{"compound": "RhPt9Zn2", "space_group": "P4/mmm, tetragonal", "method": "DFT-r2SCAN", "shortest Pt–Zn distance [angstrom]": 2.74, "NN Pt–Pt separation [angstrom]": 2.75, "shortest Rh–Pt distance [angstrom]": 2.76}
{"compound": "SrCa3Rh", "space_group": "Pm, monoclinic", "method": "DFT-r2SCAN", "shortest Ca–Rh distance [angstrom]": 2.86, "shortest Sr–Rh distance [angstrom]": 3.14}
{"compound": "TiW3", "space_group": "Fm-3m", "method": "DFT-r2SCAN", "shortest Ti–W distance [angstrom]": 2.74, "NN W–W separation [angstrom]": 2.74}
{"compound": "Rh2TiSb", "space_group": "I4/mmm, tetragonal", "method": "DFT-r2SCAN", "shortest Rh–Sb distance [angstrom]": 2.78, "shortest Rh–Ti distance [angstrom]": 2.78}
{"compound": "CsThBS4", "space_group": "P21/m, monoclinic", "method": "r2SCAN+rVV10", "shortest B–S distance [angstrom]": 1.91, "shortest Th–S distance [angstrom]": 2.74, "shortest Cs–S distance [angstrom]": 3.44}
{"compound": "KGeSb", "space_group": "R3m, rhombohedral", "method": "r2SCAN+rVV10", "shortest Ge–Sb distance [angstrom]": 2.72, "shortest K–Ge distance [angstrom]": 3.41}
{"compound": "Y2MgNi2", "space_group": "P4/mbm", "method": "DFT-r2SCAN", "NN Ni–Ni separation [angstrom]": 2.42, "shortest Y–Ni distance [angstrom]": 2.86, "shortest Mg–Ni distance [angstrom]": 2.94}
{"compound": "NpIBrF", "space_group": "R3m", "method": "r2SCAN+rVV10", "shortest Np–F distance [angstrom]": 2.42, "shortest Np–Br distance [angstrom]": 3.08, "shortest I–F distance [angstrom]": 3.27}
{"compound": "RbNa2MoO4", "space_group": "I-42m, tetragonal", "method": "r2SCAN+U", "shortest Mo–O distance [angstrom]": 1.85, "shortest Na–O distance [angstrom]": 2.32, "shortest Rb–O distance [angstrom]": 2.93}
{"compound": "Pt3Bi2S2", "space_group": "C2/m", "method": "DFT-r2SCAN", "shortest Pt–S distance [angstrom]": 2.33, "shortest Pt–Bi distance [angstrom]": 2.71}
{"compound": "Ni2Rh3Ir", "space_group": "P4/mmm, tetragonal", "method": "DFT-r2SCAN", "shortest Ni–Rh distance [angstrom]": 2.58, "NN Ir–Ir separation [angstrom]": 2.67}
{"compound": "YTiGe3", "space_group": "P63/mmc, hexagonal", "method": "DFT-r2SCAN", "NN Ge–Ge separation [angstrom]": 2.51, "shortest Ti–Ge distance [angstrom]": 2.57, "shortest Y–Ge distance [angstrom]": 3.11}